Simulation summary

HSE06 run on gallium arsenide, nickel interstitial migration, path: the lowest for long-range travel, charge 0 (remark: the same calculation in r2SCAN missed its lab check) finished: lowest principal value of the migration dipole tensor, P_saddle − ⟨P_ground⟩ with the ground state averaged over its orientations (positive when it dilates the lattice) = -2.0 eV, middle eigenvalue of ΔP = P_saddle − ⟨P_ground state⟩, with ⟨ ⟩ the average over orientations (positive for lattice expansion) = -0.4 eV, ΔP_max, largest principal elastic dipole of the transition state after subtracting the orientation-averaged ground-state dipole (positive for dilatation of the crystal) = -0.4 eV
B3LYP-D4/C-PCM with no outer waters run on aqueous [Mo(C2H3O2)(OH)3(H2O)2] complex, distorted octahedral, triplet, ligand bound by 1 carboxyl O; ligand, in any protonation state: acetate finished: bond distance d(O–H) for the H with the most positive atomic charge = 0.973 Å, zero-point energy (ZPE) = 366.2 kJ mol⁻¹, Mo coordination number = 6
r2SCAN run on interstitially incorporated Zr in amorphous Ni60Nb40, initial guess: largest voids, structure relaxed, mean across sites (remark: not checked against measurements; a learned potential made the glass) finished: E_sol vs. bulk Zr = 0.91 eV
HSE06 on r²SCAN geometries run on extra Pb atom in OSG (SiCOH) in which one quarter of the bridges are CH2, q = +2, midgap Fermi level, mean over the most stable site in each supercell (remark: not checked against measurements; the glass is a bond-switching model) finished: solution energy relative to a free Pb atom = 0.55 eV
r2SCAN run on Si_Hf near the a-HfO2/a-In3GaZn2O8 interface, 2.5 Å from interface 1 in a-HfO2, coordinated by 8 O (remark: one site in one model; one charge is only metastable; the glass itself may hold the carrier; involves a charge at which the stack's own anions bond to each other; not converged with the cell's size; the same calculation in HSE06 missed its lab check) finished: thermodynamic transition level ε(+4/+3) relative to the valence band maximum of amorphous In3GaZn2O8 = -0.69 eV, thermodynamic transition level ε(+4/+2) relative to the valence band maximum of amorphous In3GaZn2O8 = -0.57 eV, thermodynamic transition level ε(+3/+2) relative to the valence band maximum of amorphous In3GaZn2O8 = -0.45 eV
RPBE ΔSCF on r²SCAN+rVV10 geometries run on clean (001) face of TiSi2 in the C54 structure, C atom (bonded to 3 H and C; one of 8 alike) of intact adsorbed Ta(NtBu)(NEt2)3, 0.64 nm⁻² coverage (remark: not checked against measurements; the thin slab distorts; the surface is metastable, as it has a lower form; partly dissociated, with a bond stretched by over 18%; at best metastable, as a reacted form is lower; a bond of the surface opens; the hole is probably overscreened in this small cell; a charge-transfer final state, so the main line may lie higher) finished: core-level C 1s binding-energy shift (relative to C bonded to 3 H and C in gaseous Ta(NtBu)(NEt2)3, a mean over 8 such atoms, after adding the adsorbate-free surface's work function) = -0.64 eV
LAK on r²SCAN geometries run on amorphous In-Ga-Zn-O (In:Ga:Zn = 1:2:1), In atom (neighbours O at 2.14, 2.15, 2.19 and 2.25 Å; H at 1.76 Å; nearest metal Ga at 3.22 Å; 1.76 Å from the defect) at an O vacancy holding one H (charge -1; as H on metal; the missing O was bonded to 1 In, 1 Ga and 1 Zn; nearest metals Zn at 1.7 Å, Ga at 1.9 Å, In at 2.6 Å, Ga at 3.0 Å and Ga at 3.4 Å) (remark: such values missed their lab check, which had only other elements; a learned potential made the glass; it may ionize in a larger cell; metals trap two of the electrons, and in HSE06 such forms are almost never as stable as charge +1) finished: ¹¹⁵In NMR quadrupolar coupling parameter C_Q = -328 MHz, electric field gradient asymmetry parameter = 0.48
RPBE//rev-vdW-DF2 run on atomic O adsorbed on Rh(211) precovered with 9.4 CO per nm², 1.07 nm² cell (remark: the same calculation in rev-vdW-DF2 missed its lab check on clean surfaces) finished: formation energy relative to H2O(g) and H2(g) = 1.65 eV, change in adsorption energy relative to the clean surface (positive = weaker binding) = 1.28 eV
rev-vdW-DF2 run on the reaction SiCl2* → SiCl* + Cl* on Co/Si-terminated CoSi(100) precovered with 10.2 O per nm², 1.17 nm² cell (remark: not checked against measurements; the surface itself rearranges; the layer rearranges into a lower form than its reference; an adsorbed state may be short-lived; may include a further rebuilding of the surface) finished: reaction energy relative to isolated adsorbed species, without coadsorbate interactions = -0.09 eV
r²SCAN+rVV10 on rescaled r²SCAN geometries run on palladium (#225), bound vacancy–helium pair (remark: not checked against measurements; run without spin, though r2SCAN would give the crystal moments) finished: common logarithm of the vacancy content per matrix atom that puts half of the He in He–vacancy complexes at 100 °C = -36.2, common logarithm of the vacancy content per matrix atom that puts half of the He in He–vacancy complexes at 400 °C = -19.6, common logarithm of the vacancy content per matrix atom that puts half of the He in He–vacancy complexes at 800 °C = -11.9
r2SCAN run on complex of one oxygen vacancy and 2 hydrogen atoms near the m-HfO2(001)/a-SiO2 interface, 0.2 Å from interface 1, on the monoclinic HfO2 side (remark: one site in one model; shallow levels aren't counted; the passivant doesn't stay bonded at the defect; the defect moves or rebonds away from this site; a nearby site is lower; a lower state of another sort isn't counted; includes a wider rearrangement of the stack) finished: preferred charge state with E_F at the top of the valence band of monoclinic HfO2 = 4 e, stable charge with the Fermi level at the CBM of monoclinic HfO2 = -2 e
r2SCAN run on Cl_i in a-In-Ga-O (In:Ga = 1:1), site where it sits as a chloride ion in charge state -1, Cl bonded to two In atoms at 2.46 and 2.66 Å, E_F at the CBM, relative to ½Cl2 (remark: a learned potential made the glass; not checked against measurements; one site in one model) finished: ΔE_f (charge -1) = -0.10 eV